DFT results

compound & case & theory & remark & shortest Bi-Bi distance in the cluster [Å] & nearest-neighbour distance to surface Te [Å] & q$_B$(cluster) [e] & net spin magnetisation of the cluster by Hirshfeld partitioning [μ_B] & adhesion energy from a single-point free-cluster reference at the supported geometry (positive if bound) [eV] \\
\hline
supported Bi_6 cluster on a single layer of MoTe$_2$ & most stable flat-lying geometry & r2SCAN+rVV10 & the flat form isn't level & 2.86 & 3.61 & 0.14 & 0.3 & 1.25 \\